Crystal, Symmetry, Functional, Density [g/cm³], Energy above competing phases [meV/atom], Cohesive energy [eV/atom], measured
tetragonal germanium difluoride (GeF2), No. 92, r2SCAN+rVV10, 3.94, 23, 4.14, "GeF2 (P212121): cohesive energy = 4.19 eV per atom (heats of formation); GeF2 (orthorhombic, P212121): density = 3.64 g/cm³ (298 K)"